DFT results

- dissociative electron attachment to gas-phase NHBr₂ yielding Br⁻ and NHBr: CCSD(T)//ωB97X-D3(BJ) (remark: not checked against measurements) thermochemical threshold at 0 K -1.64 eV
- the gas-phase dissociative electron attachment e⁻ + InF(OH)2 → InF(OH) + OH⁻: r²SCAN-D4//ωB97X-D3(BJ) (remark: not checked against measurements) thermochemical threshold at 0 K 1.68 eV
- gas-phase reaction e + HfO → Hf⁺ + O + 2e: B2GP-PLYP-D3(BJ)//ωB97X-D3(BJ) (remark: not checked against measurements; includes a large, rough spin-orbit shift; an atom's spin-orbit lowering may be too small) thermochemical threshold at 0 K 14.98 eV
- gas-phase dissociative electron attachment e⁻ + GeH3(tBu) → GeH3 + tBu⁻: PBE0-D3(BJ)//ωB97X-D3(BJ) (remark: not checked against measurements) thermochemical threshold at 0 K 3.03 eV
- neutral loss of NH₂ on electron ionization of gaseous SnF₂(NH₂)₂ (products: SnF₂(NH₂)⁺ + NH₂ + 2 e⁻): B2GP-PLYP-D3(BJ)//ωB97X-D3(BJ) (remark: not checked against measurements; a structure keeps a stray imaginary mode) thermochemical threshold at 0 K 11.85 eV
- gas-phase dissociative ionization e⁻ + MoMeCl4 → MoMeCl3⁺ + Cl + 2 e⁻: B2GP-PLYP-D3(BJ)//ωB97X-D3(BJ) (remark: not checked against measurements) thermochemical threshold at 0 K 10.52 eV
- gas-phase dissociative ionization e⁻ + SeH(OEt) → SeH + OEt⁺ (rearranged) + 2 e⁻: ωB97M-V//ωB97X-D3(BJ) (remark: not checked against measurements) thermochemical threshold at 0 K 8.34 eV
- the gas-phase dissociative electron attachment e⁻ + CHClBrI → CHClI + Br⁻: PBE0-D3(BJ)//ωB97X-D3(BJ) (remark: not checked against measurements) thermochemical threshold at 0 K -0.83 eV
- the gas-phase dissociative ionization e⁻ + Ir(CO)(N2) → Ir(N2) + CO⁺ + 2 e⁻: PBE0-D3(BJ)//ωB97X-D3(BJ) (remark: not checked against measurements) thermochemical threshold at 0 K 16.97 eV
- O⁻ + CrOF₂⁺ ion-pair channel of gas-phase CrO₂F₂ under electron impact: B2GP-PLYP-D3(BJ)//ωB97X-D3(BJ) (remark: not checked against measurements; the double hybrid and the other functionals disagree) thermochemical threshold at 0 K 14.98 eV
- gas-phase dissociative ionization e⁻ + GaBr3(PMe3) → GaBr3 + PMe3⁺ + 2 e⁻: PBE0-D3(BJ)//ωB97X-D3(BJ) (remark: not checked against measurements) thermochemical threshold at 0 K 9.21 eV
- H atom elimination from CH₂FCl upon gas-phase electron capture to leave the CHFCl⁻ anion: r²SCAN-D4//ωB97X-D3(BJ) (remark: not checked against measurements) thermochemical threshold at 0 K 3.01 eV
- fragmentation of an isolated AgCl(N₂) molecule into AgCl⁻ and N₂ upon electron attachment: ωB97M-V//ωB97X-D3(BJ) (remark: not checked against measurements) thermochemical threshold at 0 K -0.97 eV
- process GaF₂I(g) + e⁻ → GaF₂(g) + I⁺(g) + 2e⁻: CCSD(T)//ωB97X-D3(BJ) (remark: not checked against measurements) thermochemical threshold at 0 K 13.20 eV
- gas-phase dissociative ionization e⁻ + MoCp(CO)(NO) → MoCp(CO)⁺ + NO + 2 e⁻: ωB97M-V//ωB97X-D3(BJ) (remark: not checked against measurements; far from the other functionals) thermochemical threshold at 0 K 9.34 eV
- gas-phase reaction e + RhCl(CO)₃ → CO⁺ + RhCl(CO)₂ + 2e: r²SCAN-D4//ωB97X-D3(BJ) (remark: not checked against measurements) thermochemical threshold at 0 K 15.25 eV
- dissociative ionization of gas-phase GeHF by electron impact to give GeF⁺ + H + 2e⁻: ωB97M-V//ωB97X-D3(BJ) (remark: not checked against measurements) thermochemical threshold at 0 K 10.23 eV
- dissociative electron ionisation of isolated C(OH) (products: C, OH⁺, 2 e⁻): ωB97M-V//ωB97X-D3(BJ) (remark: not checked against measurements) thermochemical threshold at 0 K 18.56 eV
- process TiF₃(NH₂)(g) + e⁻ → TiF₂(NH₂)(g) + F⁺(g) + 2e⁻: B2GP-PLYP-D3(BJ)//ωB97X-D3(BJ) (remark: not checked against measurements) thermochemical threshold at 0 K 23.16 eV
- Br⁻ + IrCl₂⁺ ion-pair channel of gas-phase IrCl₂Br under electron impact: ωB97M-V//ωB97X-D3(BJ) (remark: not checked against measurements) thermochemical threshold at 0 K 8.65 eV
- Br atom elimination from WBr₂ upon gas-phase electron capture to leave the WBr⁻ anion: r²SCAN-D4//ωB97X-D3(BJ) (remark: not checked against measurements; includes a large, rough spin-orbit shift; a ground state's spin is unsure) thermochemical threshold at 0 K 2.61 eV
- F atom elimination from RuF(CO) upon gas-phase electron capture to leave the Ru(CO)⁻ anion: CCSD(T)//ωB97X-D3(BJ) (remark: not checked against measurements; spin-contaminated) thermochemical threshold at 0 K 3.06 eV
- gas-phase dissociative electron attachment e⁻ + Zr(NH2)2(NMe2) → Zr(NH2)(NMe2) + NH2⁻: CCSD(T)//ωB97X-D3(BJ) (remark: not checked against measurements; a ground state's spin is unsure) thermochemical threshold at 0 K 3.79 eV
- gas-phase dissociative ionization e⁻ + AlH3(NCMe) → AlH2(NCMe) + H⁺ + 2 e⁻, NCMe: acetonitrile: CCSD(T)//ωB97X-D3(BJ) (remark: not checked against measurements) thermochemical threshold at 0 K 17.08 eV
- dissociative electron attachment to gas-phase Co(OH)₂ forming OH⁻ and Co(OH): r²SCAN-D4//ωB97X-D3(BJ) (remark: not checked against measurements) thermochemical threshold at 0 K 2.69 eV
- Br⁻ + F channel of DEA to gaseous BrF: ωB97M-V//ωB97X-D3(BJ) (remark: not checked against measurements) thermochemical threshold at 0 K -0.74 eV
- dissociative electron attachment to gas-phase CrOF₄ yielding O⁻ and CrF₄: r²SCAN-D4//ωB97X-D3(BJ) (remark: not checked against measurements; the double hybrid and the other functionals disagree) thermochemical threshold at 0 K 1.19 eV
- Se⁻ + SiH₃ channel in DEA to Se(SiH₃) in the gas phase: CCSD(T)//ωB97X-D3(BJ) (remark: not checked against measurements) thermochemical threshold at 0 K 1.13 eV
- gas-phase reaction e + SiS → Si⁺ + S + 2e: PBE0-D3(BJ)//ωB97X-D3(BJ) (remark: not checked against measurements) thermochemical threshold at 0 K 14.35 eV
- O⁻ + Mo(NH₂)₂⁺ ion-pair channel of gas-phase MoO(NH₂)₂ under electron impact: ωB97M-V//ωB97X-D3(BJ) (remark: not checked against measurements; a ground state's spin is unsure) thermochemical threshold at 0 K 11.89 eV
- process IrCl₂(NH₂)(g) + e⁻ → IrCl(NH₂)(g) + Cl⁺(g) + 2e⁻: r²SCAN-D4//ωB97X-D3(BJ) (remark: not checked against measurements; includes a large, rough spin-orbit shift; a ground state's spin is unsure) thermochemical threshold at 0 K 16.31 eV
- F⁻ + CClI₂⁺ ion-pair channel of gas-phase CFClI₂ under electron impact: PBE0-D3(BJ)//ωB97X-D3(BJ) (remark: not checked against measurements) thermochemical threshold at 0 K 8.59 eV